First-principles data

Within optB86b-vdW, a (11-20)-oriented surface of ordered Ag3In0.5Al0.5 (space group R-3) (11.5 Å slab) (remark: doubtful: it includes the strain energy of another functional's geometry) is found to have a surface energy of 0.99 J/m2.